DFT results

| compound | space group | functional | nearest neighbours (Se–Se) [Å] | nearest neighbours (Sc–Se) [Å] |
|---|---|---|---|---|
| ScSe2 | C2/m | r²SCAN | 2.38 | 2.68 |